When In₂PdMg₄ [#65] is calculated with DFT-r2SCAN, the shortest Mg–In distance is 2.83 angstrom and the shortest Mg–Pd distance is 2.86 angstrom.
When Zn₂PtNi₂ [#12] is calculated with DFT-r2SCAN, the shortest Ni–Ni distance is 2.51 angstrom, the shortest Zn–Zn distance is 2.53 angstrom and the shortest Ni–Pt distance is 2.59 angstrom.
When Zn₃Mg [#59] is calculated with DFT-r2SCAN, the shortest Zn–Zn distance is 2.58 angstrom and the shortest Mg–Zn distance is 2.84 angstrom.
We ran r2SCAN+rVV10 on C₁₅H₁₀ClN₃O₅ [#2] and found that its shortest H–N distance is 1.03 angstrom, its shortest C–H distance is 1.08 angstrom, its shortest C–O distance is 1.23 angstrom, its shortest O–N distance is 1.23 angstrom, its shortest C–N distance is 1.29 angstrom and its shortest C–C distance is 1.37 angstrom.